Calculations on LaAuOSe (Cmme) with HSE yield a theoretical smallest direct gap of 1.86 eV.
With r²SCAN+rVV10, we obtain for NaSnCl₃ (No. 44) a theoretical smallest direct gap of 3.01 eV.
With GGA-PBE, we obtain for Li₂PSe₃ (No. 162) a theoretical smallest direct gap of 1.33 eV.
Calculations on Pb₂InF₇ (No. 8) with HSE yield a theoretical smallest direct gap of 5.59 eV.
Calculations on CuBeN (I4/mmm) with HSE yield a theoretical smallest direct gap of 1.88 eV, a mass density of 4.91 g/cc and a formation energy with respect to competing phases of 294 meV atom⁻¹.
With HSE, we obtain for Ag2CaSiS4 (I-42m) a theoretical smallest direct gap of 2.07 eV.
Calculations on Lu₂HO₂F (No. 105) with HSE yield a theoretical smallest direct gap of 6.25 eV.
With HSE, we obtain for Cs₂NiP₂ (No. 63) a theoretical smallest direct gap of 1.94 eV.
Calculations on KCdAs (P4/nmm) with HSE yield a theoretical smallest direct gap of 0.89 eV.
Calculations on Rb₂In₂H₃ (No. 12) with HSE yield a theoretical smallest direct gap of 0.98 eV.
Calculations on CuNi₂Cl₇ (No. 147) with r²SCAN yield a theoretical smallest direct gap of 0.38 eV.
Calculations on PaSiN₃ (No. 167) with HSE yield a theoretical smallest direct gap of 2.35 eV.
Calculations on CsInF₃ (No. 225) with HSE yield a theoretical smallest direct gap of 4.39 eV.
With HSE, we obtain for Sr₂LaTa₃O₁₁ (No. 71) a theoretical smallest direct gap of 4.72 eV, a mass density of 7.04 g/cc and a formation energy with respect to competing phases of 19 meV atom⁻¹.
Calculations on NaSbO₂ (No. 15) with r²SCANh yield a theoretical smallest direct gap of 2.46 eV, a theoretical band gap with SOC of 2.40 eV, a mass density of 4.76 g/cc and a formation energy with respect to competing phases of 18 meV atom⁻¹.
With HSE, we obtain for KCuFeF6 (Cc) a theoretical smallest direct gap of 4.57 eV and a mass density of 3.18 g/cc.